According to MS-PBEl, tetragonal TiZrGe (I4/mmm, no. 139) has a formation energy of -0.79 eV/atom.

At the r2SCAN+rVV10 level, monoclinic Pb₂Cd₂AsP₂Sb (C2, no. 5) shows a density of states within about 0.2 eV of the Fermi energy of 0.030 states/eV per atom.

According to PET-OMat-S+D3(BJ) (machine-learned potential), chalcopyrite ZnSnAs2 (I-42d) (-2.4% uniaxial strain along [001], other dimensions held) has a strain energy per atom of 3.816 meV/atom and a uniaxial stress (+ tensile, − compressive) of -2.061 GPa.

At the MACE-MPA-0 (machine-learned potential) level, cubic FeNb₃ (Fm3̄m, no. 225) (constrained to the Nb₃Ru lattice) (remark: without LO-TO splitting) shows a highest optical phonon frequency at Γ of 219 1/cm.

At the MS0 level, rhombohedral Bi₄Rh₄Se₃S (R3, no. 146) (+1.6% axial strain in the [112̄0] direction) shows a calculated VBM–CBM gap of 0.42 eV.

According to r²SCAN, monoclinic PbLi₂K₂O₄ (C2/m, no. 12) (remark: doubtful) has a reciprocal of the direction-averaged inverse hole effective mass of 2.915 m_e.

According to HSE, TiPtCuIn (F-43m) (on the lattice of TiNiCuIn) has a calculated VBM–CBM gap of 0.00 eV.

At the HSE level, tetragonal NaCdPO₄ (sodium cadmium orthophosphate) (I4̄, no. 82) (biaxially strained by -3% in the (100) plane) shows a calculated VBM–CBM gap of 4.92 eV.